Compound  Space group  System  Functional  Remark  Result
C  Fd-3m  Be on C's site next to a vacancy of C, charge -3, spin 1/2, about Cs symmetry, nucleus: C with 4 C at 1.54 to 1.55 Å, 2.47 Å from the atom with the most spin, mean of 4 alike  r²SCAN on HSE06 geometries  in a test radical the isotropic part was over 25% off the all-electron value  isotropic ¹³C hyperfine coupling a 19.4 MHz; axial ¹³C hyperfine coupling b (A∥ = a + 2b) 2.62 MHz
4H-SiC  P63mc  Al on Si's site next to Mg on Si's site, 4H polytype, charge 0, spin 3/2, on the hexagonal site of Si and the quasi-cubic site of Si, about Cs symmetry, nucleus: C with 3 Si at 1.85 Å and 1 Al at 1.99 Å, 3.03 Å from the atom with the most spin  PBEsol on HSE06 geometries  -  isotropic ¹³C hyperfine coupling a 4.42 MHz; axial ¹³C hyperfine coupling b (A∥ = a + 2b) 2.66 MHz; net spin on the atom (in its Voronoi cell) 0.085 electrons